First-principles data

Task: estimate the r²SCAN result for tetragonal Al5FeVNb in I4mm.
Answer: shear modulus G 91 GPa and Young's modulus (Y) 224 GPa

Task: estimate the r²SCAN result for Cu3ScTi3O9 in P3.
Answer: calculated electronic band gap 1.67 eV

Q: What does r²SCAN give for tetragonal Al2Co5Ca3Si5 in I4mm?
A: The crystallographic density D_x is 4.36 g/cm3, the E_compound − E_competing phases is 92 meV atom⁻¹, the cohesive energy per atom is 4.49 eV per atom and the electronic density of states at the Fermi level N(E_F) is 0.41 per eV per atom.

Q: What does r²SCAN give for LiMnSe2 in Pbcn?
A: The formation energy from the elements is -0.99 eV per atom.

Q: What does r2SCAN+rVV10 give for AlSnAsO4 in Pnnm (no spin)?
A: The formation energy from the elements is -2.10 eV per atom.

Task: estimate the r2SCAN+rVV10 result for tetragonal H4Si9O16 in I-4.
Answer: shear modulus G 8 GPa and Young's modulus (Y) 16 GPa

Q: What does r²SCAN give for monoclinic SrTeF6 in P2_1/c?
A: The crystallographic density D_x is 4.49 g/cm3, the E_compound − E_competing phases is 8 meV atom⁻¹ and the cohesive energy per atom is 4.17 eV per atom.

Task: estimate the r²SCAN result for NaZnSiO3(OH) in P212121.
Answer: formation energy from the elements -2.16 eV per atom

Q: What does r2SCAN+rVV10 give for Hf3MoAs6 in P21/m?
A: The crystallographic density D_x is 9.25 g/cm3, the E_compound − E_competing phases is 134 meV atom⁻¹, the cohesive energy per atom is 5.14 eV per atom and the electronic density of states at the Fermi level N(E_F) is 0.45 per eV per atom.

Q: What does r2SCAN+rVV10 give for monoclinic SnSr2C3 in C2/m (remark: the magnetic order is undecided)?
A: The maximum local magnetic moment is 0.06 μ_B, the saturation magnetic polarisation J_s is 0.02 T and the magnitude of the spin polarization at the Fermi level is 4 %.

Task: estimate the r²SCAN result for tetragonal Pd3Mn2Li in P4/mmm.
Answer: formation energy from the elements -0.49 eV per atom

Task: estimate the HSE06+D3 result for orthorhombic In2Tl4Se5 in Pna2_1.
Answer: mean atomic volume 28.4 Å³ per atom

Q: What does r2SCAN+rVV10 give for tetragonal ordered Hg0.5Zn0.5As2 in P4_1?
A: The formation energy from the elements is -0.06 eV per atom.

Task: estimate the r²SCAN result for MgZnTe2 in I-42d.
Answer: bulk modulus K 43 GPa

Q: What does HSE give for orthorhombic Ta3LiK2O9 in Cmmm?
A: The calculated minimum direct energy gap is 3.72 eV.

Q: What does r²SCAN give for hexagonal CuPd2Co in P-6m2?
A: The formation energy from the elements is 0.03 eV per atom.